Computed values

* tetragonal NbSiSb in P4/nmm: DFT-r2SCAN ΔH_f -0.46 eV atom⁻¹
* rhombohedral InAsF₆ in R3̄: the Bethe-Salpeter equation (on r2SCAN's bands) BSE binding energy of the lowest singlet exciton 1.217 eV, energy of the lowest singlet exciton relative to the lowest triplet 824.7 meV, polarization-maximized oscillator strength of the lowest bright excitonic transition 4.3 per nm³, total oscillator strength density of the lowest-lying bright exciton 1.42 per nm³, energy of the first non-dark singlet exciton relative to the lowest singlet 0.000 meV, energy offset ΔE of the lowest optically bright exciton from the lowest singlet state 0.000 meV
* Th2Pa2O9 in P-3m1: DFT-r2SCAN atomic volume 14.1 Å³ per atom
* triclinic Zr₁₁VO₂₄ in P1: r2SCAN+U frequency of the lowest-lying optic mode at the zone centre 94 cm^-1